First-principles data

With LDA, we obtain for As substituting for Si in ThSiS in I4/mmm (1 in 10) (remark: doubtful: it includes the strain energy of another functional's geometry) a substitution energy E$_{sub}$ of -0.81 eV. With PBEsol+D3, we obtain for an As atom occupying a Sb lattice site (next to 2 Se and 4 Te) in triclinic BiSb$_3$Se$_3$Te$_3$ in P1 (1-in-9 replacement) (remark: doubtful: it includes the strain energy of another functional's geometry) a substitution energy E$_{sub}$ of 0.49 eV. Calculations on a Lu atom occupying a Zr lattice site in tetragonal zirconium oxysulfide in P4/nmm (1-in-8 replacement) with r2SCAN yield a substitution energy E$_{sub}$ of 0.71 eV. Calculations on an As atom occupying a S lattice site in zinc-blende ZnS in F$\bar{4}$3m (1-in-16 replacement) with MS2 (remark: doubtful: it includes the strain energy of another functional's geometry) yield a substitution energy E$_{sub}$ of 2.75 eV.